DFT results

an isolated pair of neutral Si and Cs atoms, lowest electronic state found, classical scattering by the repulsive part of the potential, by centre-of-mass energy
functional: scalar-relativistic PBE0
remark: not checked against measurements
diffusion cross section at 100 eV: 4.70 Å²
diffusion cross section at 300 eV: 2.64 Å²
diffusion cross section at 1000 eV: 1.29 Å²
diffusion cross section at 3000 eV: 0.609 Å²

polar Pca2₁ ZrO₂ containing Al on 6.25% of cation sites together with compensating O-site vacancies on 1.56% of O sites, (111) layer under equibiaxial strain of 0%, one Zr₃₀Al₂O₆₃ special quasi-random cell, domain-wall-free polarization reversal through the tetragonal phase
functional: HSE06 on r²SCAN+rVV10 geometries
remark: not checked against measurements; the reversed state isn't stable
barrier to reach the tetragonal phase: 12.0 meV per formula unit

monoclinic Al₇BN₈ in Cm, no. 8, substitutional Mg on the B site, alloy with an ordered atomic arrangement
functional: r²SCAN
Bader charge of the Mg atom in charge state -1: 1.70 e

gas-phase dissociative attachment (e + IrI(CO)₃ → CO + IrI(CO)₂⁻)
functional: CCSD(T)//ωB97X-D3(BJ)
remark: not checked against measurements
0 K thermochemical limit for the reaction: -0.73 eV

monoclinic gallium oxide, Al-vacancy pair (Al_Ga–V_Ga), charge -1, spin 1, on the Ga site with 4 O at a mean 1.84 Å and the Ga site with 4 O at a mean 1.84 Å, about C2h symmetry, nucleus: Ga with 4 O at 1.82 to 1.86 Å, 4.28 Å from the atom with the most spin, mean of 2 alike
functional: DD-PBE0 on HSE06 geometries
remark: the isotropic part lacks core polarization
A_iso(⁶⁹Ga): -1.89 MHz
Ga-69 dipolar hyperfine constant A_dip (A∥ = A_iso + 2A_dip): 0.18 MHz

diamond cubic Si in Fd-3m, Sn on Si's site next to interstitial H, charge 0, spin 1/2, about C3v symmetry, nucleus: Si with 1 H at 1.56 Å, 3 Si at 2.34 to 2.35 Å and 1 Sn at 2.83 Å, 2.83 Å from the atom with the most spin
functional: r²SCAN on HSE06 geometries
remark: this charge is never the stable one; sensitive to the k-mesh; the isotropic part lacks core polarization
²⁹Si isotropic hf coupling (Axx + Ayy + Azz)/3: 2.25 MHz
b(²⁹Si) (A∥ = a + 2b): 1.67 MHz

TiN(111) with a mixed O/OH termination (O:OH = 2:1) filling all sites of the next N layer, N atom (bonded to 2 H and 2 C) of intact adsorbed HNMe2, 1.08 nm⁻² coverage
functional: r²SCAN+rVV10
remark: an idealized termination; at best metastable, as a reacted form is lower
d_min(N–H): 1.01 Å
max. N-H bond distance: 1.31 Å
N-C bond distance: 1.47 Å
z − z(top heavy atom of the adsorbate-free surface): 2.4 Å

bare Ru(0001), reaction HfCp(NMe2)3 → C11H22HfN3* + H* (by C-H scission; HfCp(NMe2)3 = (cyclopentadienyl)tris(dimethylamido)hafnium) at a full inhibitor layer of isopropanol (bound by iPrOH → C3H7O* + ½ H2; 3.8 per nm²), less one molecule per cell,, 1.57 nm² cell, gas at 10 Pa
functional: transition-state theory on r²SCAN+rVV10
remark: not checked against measurements; an unconfirmed saddle; the inhibitors move aside, over an unknown barrier; with estimated vibrations
Arrhenius activation energy for reaction from the adsorbed state (250 °C): 0.60 eV
base-10 logarithm of the Arrhenius A factor for reaction from the adsorbed precursor state in s⁻¹ at 250 °C: 13.1
log10 of the surface reaction rate constant relative to the adsorbed state, k in s⁻¹, T = 250 °C: 7.3
log10 of the reverse rate constant in s⁻¹ at 250 °C: 5.5
log10 of the reactive uptake coefficient at 250 °C: -1.4

HfNi3 in R-3m, r2SCAN structure
functional: r²SCAN + SOC + Boltzmann transport with a constant mean free path
remark: the same calculation in r2SCAN missed its lab check; the mean Hall coefficient's sign depends on the scattering that is assumed; so anisotropic that a polycrystal's value can lie far from the mean
ordinary low-field Hall coefficient RH for B ∥ a at 295 K (negative for electrons): -12.5 ×10⁻¹⁰ m³/C
RH (ordinary, B → 0, B ∥ c, T = 295 K, negative if electron-like): 17.5 ×10⁻¹⁰ m³/C
ordinary RH at 295 K (low-field limit, directional average, negative if electron-like): -2.51 ×10⁻¹⁰ m³/C

amorphous SiO2 with 4.1 OH per nm², reaction [C4H12NSi]* + Ru(PhEt)(Et-chd) → [C4H12NSi]Ru(PhEt)* + Et-chd (Ru(PhEt)(Et-chd) = (1-ethyl-1,4-cyclohexadiene)(ethylbenzene)ruthenium) at a full inhibitor layer of bis(dimethylamino)dimethylsilane (bound by SiMe2(NMe2)2 + H* → SiC4H12N* + C2H7N; 2.1 per nm²), 1.45 nm² cell, gas at 10 Pa
functional: transition-state theory on HSE06-D3(BJ)//r²SCAN+rVV10
remark: not checked against measurements; a spectator ligand has slipped on or left its metal; from a constrained structure, not a true saddle; one patch of a glass that a learned potential made; the slab has a lower form; the true top may be higher; with estimated vibrations
log10 of the surface reaction rate constant relative to the adsorbed state, k in s⁻¹, T = 250 °C: -22.3

reaction Al(N(CH3)2)2* → Al(N(CH3)2)* + N(CH3)2* on Al-terminated γ-TiAl(110)
functional: rev-vdW-DF2
remark: this method puts whole depositions too far uphill
reaction energy at infinite separation of the adsorbed species: 0.62 eV

the reaction 3 Ir(Me-amd)(CO)2(g) + 5 SiH4(g) → Ir3Si5(s) + 3 CH3CHNCH3(g) + 3 HCN(g) + 6 CO(g) + 23/2 H2(g), Me-amd: N,N'-dimethylacetamidinate
functional: optB88-vdW//rev-vdW-DF2
remark: this method missed its lab check, putting depositions too far uphill
ΔE_rxn (electronic): 3.92 eV
reaction free energy ΔG(T = 200 °C, pi = 1 bar for each gas): -6.74 eV
reaction free energy ΔG(T = 300 °C, pi = 1 bar for each gas): -8.66 eV
reaction free energy ΔG(T = 400 °C, pi = 1 bar for each gas): -10.61 eV

gas-phase dissociative electron attachment e⁻ + MoCl2(NCMe) → MoCl2⁻ + MeCN, NCMe: acetonitrile
functional: r²SCAN-D4//ωB97X-D3(BJ)
remark: not checked against measurements
0 K thermochemical limit for the reaction: -0.42 eV

α-alumina, substitutional Ru on the Al site, overall spin moment 1 μB when the defect charge is -4, 0 μB when it is -5
functional: r²SCAN
remark: one charge is never the lowest (negative U); an unsure charge correction; such barriers missed their lab check, and real ones can be far lower
electron capture barrier Eb (classical, CCD, initial charge state q = -4): 0.16 eV
nonradiative electron capture barrier in the Marcus approximation, charge state -4 before capture: 0.16 eV

monoclinic hafnium oxide, O self-interstitial, overall spin moment 0 μB when the defect charge is 0, 1 μB when it is -1
functional: HSE06
remark: a lower electronic state was found; one charge is never the lowest (negative U); one vibration describes it poorly; from an extrapolated curve; such values missed their lab check
Huang–Rhys factor in charge state -1, starting from the geometry of charge state 0: 140

C14 MoBe₂, at the r2SCAN equilibrium geometry
functional: r²SCAN
Sharvin conductance per unit area through the (0001) plane: 0.589 ×10¹⁵ S/m²
Sharvin conductance per unit area through the (101̄0) plane: 0.433 ×10¹⁵ S/m²
Sharvin conductance per unit area through the (112̄0) plane: 0.441 ×10¹⁵ S/m²
Sharvin conductance per unit area through the (101̄1) plane: 0.471 ×10¹⁵ S/m²

bare W(110), reaction [C5H4N]* + HfI4 → I* + [C5H4N]HfI3* at a full inhibitor layer of pyridine (bound by pyridine → C5H4N* + ½ H2; 4.7 per nm²), less one molecule per cell,, 1.48 nm² cell
functional: optB88-vdW//r²SCAN+rVV10
remark: not checked against measurements; from a constrained structure, not a true saddle; the top may be a constrained point on the way into the layer
energy of the transition state with respect to the separated reactants: 0.15 eV

gas-phase reaction [RhCl(PF3)2]2 → 2 RhCl(PF3)2
functional: r²SCAN-D4//PBE0-D3(BJ)
remark: not checked against measurements
ΔH_diss at 298 K: 217.7 kJ/mol

amorphous In-Ga-Zn-O (In:Ga:Zn = 2:1:2), O atom (neighbours Ga at 1.83 Å (which has 4 O), Zn at 1.93 Å (3 O), In at 2.16 Å (6 O); 3.09 Å from the defect) at an O vacancy holding one H (charge -1; as H on metal; the missing O was bonded to 2 In, 1 Ga and 1 Zn; nearest metals Zn at 1.9 Å, In at 2.0 Å, In at 2.5 Å, Ga at 2.6 Å and Zn at 3.2 Å)
functional: r²SCAN ΔSCF
remark: not checked against measurements; a learned potential made the glass; metals trap two of the electrons, and in HSE06 such forms are almost never as stable as charge +1; without the cell's charged background, about 0.2 eV higher per unit of positive charge
ΔBE(O 1s) relative to the O mean in the defect-free film: 0.05 eV

a-In-Zn-O (cation ratio In:Zn = 1:1), O atom (bonded to 3 In and 1 Zn at 2.03 to 2.41 Å), pristine structure from quench run 1
functional: LAK on r²SCAN geometries
remark: such values missed their lab check; a learned potential made the glass
¹⁷O NMR quadrupolar coupling parameter C_Q: 3.68 MHz

clean (001) surface of C54-TiSi₂, MoO2Cl2 adsorbed on a full inhibitor layer of (dimethylamino)trimethylsilane (bound by SiMe3(NMe2) → SiC3H9* + C2H6N*; 1.3 per nm²), less one molecule per cell,, 1.57 nm² supercell
functional: optB88-vdW//r²SCAN+rVV10
remark: not checked against measurements; its electronic state is in doubt; the slab has a lower form
energy of molecular adsorption, with negative values meaning bound: -5.15 eV

isolated neutral Si–W diatomic system, most stable electronic state found within the spin-unrestricted approach
functional: scalar-relativistic ωB97M-V
remark: unlike r2SCAN's
number of unpaired electrons (nα − nβ) at r = 1 Å: 0.00
number of unpaired electrons (nα − nβ) at r = 1.3 Å: 2
number of unpaired electrons (nα − nβ) at r = 1.8 Å: 2

Si2 adsorbed on Si-terminated NbSi2(10-12)
functional: RPBE//rev-vdW-DF2
remark: the same calculation in rev-vdW-DF2 missed its lab check
ΔEf [SiH₄(g)/H₂(g) reference]: -0.55 eV

N_O in amorphous Ga-Zn oxide (Ga:Zn = 2:1), O site originally coordinated by two Ga at 1.83 and 1.94 Å and one Zn at 2.09 Å
functional: HISS
remark: a learned potential made the glass; not checked against measurements, and a related check on crystals missed; a single hole may be bound too weakly; one site in one model; includes a lasting rearrangement of the glass
defect correlation energy U_eff: 0.71 eV